DFT results

| Crystal | Symmetry | Case | Theory | Remark | Formation enthalpy [eV/atom] |
|---|---|---|---|---|---|
| Cl4GeMn | C2/m | - | LDA | doubtful: it includes the strain energy of another functional's geometry | -0.97 |
| Hf2S3Se3Ta | R3 | - | LDA | doubtful: it includes the strain energy of another functional's geometry | -1.31 |
| Pt2SSe2Te | P21 | - | LDA | - | -0.28 |
| BNU | Cmcm | - | optPBE-vdW | doubtful: it includes the strain energy of another functional's geometry | -1.17 |
| Cu6Ni5 | C2/m | - | PBEsol | - | 0.02 |
| trigonal silver fulminate (AgNCO) | R-3 | - | LDA | doubtful: it includes the strain energy of another functional's geometry | 0.24 |
| AsGa3InSb3 | R3m | - | SOGGA | doubtful: it includes the strain energy of another functional's geometry | -0.07 |
| NbWMoSe6 | Cm | - | r2SCAN+D3(BJ)-ATM | - | -0.78 |
| Li4SSe5Si2 | Cm | - | PBEsol | - | -0.89 |
| Sn2Ge2S3Se5 | Pm | sheet, 1 layer | PBEsol+D3(BJ) | doubtful: it includes the strain energy of another functional's geometry | -0.21 |
| CdHgMg2Se4 | I-42m | - | HSE06 | - | -0.97 |
| CaS4Sr3 | P4/mmm | - | vdW-DF2 | doubtful: it includes the strain energy of another functional's geometry | -2.44 |